Computed values

Calculations on the aqueous reaction HBr + InCl2(NH2)(H2O) → NH3 + InBrCl2(H2O) (undissociated molecules at 1 mol/L in pure water, no explicit solvent) with PBE0-D3(BJ)/SMD//B3LYP-D4 (remark: checked against only a few measurements) yield a ΔG_rxn at 25 °C of -53.5 kJ/mol. With r2SCAN-D4/SMD//B3LYP-D4, we obtain for the aqueous oxidation of the Si-Si bond of SiF-Si under the dimer of a nine-atom cage cut from Si(100) and capped with H (a cluster model of silicon) by peracetic acid (3 further explicit waters, etchant at 1 mol/L, multistep oxidation) (remark: this method missed its lab check; the change with temperature is unreliable) a common logarithm of the transition-state theory (TST) rate per bond per second in 1 molar etchant at 80 °C of 2.5. With RPBE//rev-vdW-DF2, we obtain for the reaction Si2* → 2 Si* on Co/Si-terminated CoSi(100) (remark: the saddle has no imaginary mode on a rigid slab; the top lies below the separated reactants or products) an ETS − EIS, with the adsorbed reactant as initial state of 0.30 eV. Calculations on the loss of one H atom from adsorbed CH4 to the Cu(111) surface, leaving CH3* and H* with harmonic transition-state theory on optB88-vdW//rev-vdW-DF2 (remark: the same calculation in rev-vdW-DF2 missed its lab check on barriers) yield a 200 °C forward rate constant, log10(k/s⁻¹) of -4.7, a 300 °C forward rate constant, log10(k/s⁻¹) of -2.0, a 400 °C forward rate constant, log10(k/s⁻¹) of -0.1, a log10 of the site-normalized backward rate constant in s⁻¹ at unit coverages, 300 °C of 7.3 and a log₁₀ of the surface reaction probability per collision from the gas phase at 300 °C of -13.2.